Calculated properties

crystal & space group & case & functional & remark & result \\
\hline
a-InGaZnO (In:Ga:Zn = 3:1:2) & - & O atom (bonded to 4 Zn at 1.91 to 2.21 Å), quenched, defect-free, sample ID 1 & r2SCAN & such values missed their lab check; a learned potential made the glass; the sign means little, as η is near 1 & ¹⁷O C_Q 2.23 MHz; quadrupolar asymmetry 0.99 \\
amorphous Ga2O3 & - & Ga atom (bonded to 5 O; 3.90 Å from the defect) at an O vacancy (charge 0; the missing O was bonded to 3 Ga; nearest metals Ga at 1.1 Å, Ga at 1.7 Å, Ga at 2.6 Å, Ga at 3.1 Å and Ga at 3.5 Å) & r2SCAN & not checked against measurements; a learned potential made the glass; with the core hole its sign may differ & initial-state Ga 1s core-level shift (CLS) from the mean Ga binding energy in the defect-free film 0.08 eV; initial-state contribution to the Ga 1s binding energy shift, referenced to the same atom with no defect present 0.18 eV \\
nitrogen substituting for oxygen together with added hydrogen near the amorphous Al$_{2}$O$_{3}$/amorphous InGaZnO$_{4}$ interface & - & d$_{int}$ = 2.7 Å (in a-InGaZnO$_{4}$, from interface #2) & TASK & one site in one model; a metastable level in HSE06; includes a wider rearrangement of the stack; an unsure charge correction; its depth differs with its charge; the same calculation in HSE06 missed its lab check & Fermi level above the amorphous InGaZnO$_{4}$ VBM at which charge states +3 and +2 have equal formation energy 1.28 eV \\
antipolar orthorhombic (Pbca) HfO2 with Sr on 3.12% of the cation sites and compensating vacancies on 1.56% of the O sites & - & clamped to the polar phase's (001) plane at -1% biaxial strain, in its own lowest orientation, one quasi-random Hf31SrO63 cell & LDA & not checked against measurements & computed bandgap energy (counting any defect levels) 3.94 eV \\
coherent rutile TiO$_{2}$/ZrO$_{2}$ multilayer with periodic (001) stacking & - & 1 and 1 cation planes in turn, stress-free, space group Cmc21, the ideal rutile cell's axes a ≤ b & PBEsol & not checked against measurements & cell length a 4.722 Å; unit cell parameter b 4.722 Å; c-axis lattice constant 3.147 Å; V/f.u. 35.06 Å3; largest departure of a unit-cell angle from 90° 1.7 degrees \\
ZrN & No. 225 & Zn dissolved, chemical potentials bounded by the elemental phases or spontaneous vacancy formation, competing compounds not considered & PBEsol on r²SCAN geometries & not checked against measurements & equilibrium E$_{a}$ for interstitial diffusion from the ground-state site, Zr-rich 6.71 eV; equilibrium E$_{a}$ for interstitial diffusion from the ground-state site, N-rich 9.32 eV \\
CH$_{3}$C(CH)CHC(CH$_{3}$)CH$_{2}$O on Ru(10-11) & - & - & r²SCAN+rVV10//rev-vdW-DF2 & the same calculation in rev-vdW-DF2 missed its lab check & energy of formation from CH$_{4}$(g), H$_{2}$O(g) and H$_{2}$(g) 4.75 eV \\
amorphous Ta$_{2}$O$_{5}$ with 4.7 OH per 100 Å² of surface & - & MoCl5 adsorbed on a full inhibitor layer of (dimethylamino)trimethylsilane (bound by SiMe3(NMe2) + H* → SiC3H9* + C2H7N; 3.9 per nm²), surface cell area 1.27 nm² & transition-state theory on optB88-vdW//r²SCAN+rVV10 & not checked against measurements; one patch of a glass that a learned potential made; the slab has a lower form; with estimated vibrations & log10 of the first-order rate constant for molecular desorption in s⁻¹ at 250 °C 11.1; log10 of the first-order rate constant for molecular desorption in s⁻¹ at 400 °C 12.3; log10 of the first-order rate constant for molecular desorption in s⁻¹ at 550 °C 13.1 \\
F–In pair (neutral atoms, isolated) & - & lowest-lying state found, classical elastic scattering, repulsive part of the interaction, vs. relative kinetic energy & scalar-relativistic CCSD(T) & not checked against measurements & momentum-transfer cross section at 100 eV 3.20 Å²; momentum-transfer cross section at 300 eV 1.88 Å²; momentum-transfer cross section at 1000 eV 0.934 Å²; momentum-transfer cross section at 3000 eV 0.433 Å² \\
gaseous Cu(hfac)(vtms) & - & name: (hexafluoroacetylacetonato)(vinyltrimethylsilane)copper & ωB97X-D3(BJ) & - & zero-point energy correction 6.103 eV \\
Si$_{40}$O$_{70}$ model of amorphous SiOₓ with x = 1.75 & - & reaction Si-O + HF → Si-F + H-O of one molecule with one Si-O bond, 3 typical bonds, averaged & rev-vdW-DF2 on r²SCAN+rVV10 geometries & the same calculation in r2SCAN+rVV10 missed its lab check on reaction energies; the glass is a bond-switching model; at some sites the attacked bond doesn't fully break & overall reaction energy from the free gas molecule and guest-free glass to the product (negative if downhill) 0.60 eV \\
aqueous-phase scission of the silicon–oxygen bond in Si(OH)$_{3}$-OSiF$_{3}$ (a molecular model for SiO$_{2}$) by the OH⁻ ion & - & 3 extra explicit H2O, [etchant] = 1 M, associative pathway & B3LYP-D4/C-PCM & this method missed its lab check & free energy rise between the two structures that determine the ωB97M-V barrier (25 °C) 67.3 kJ/mol \\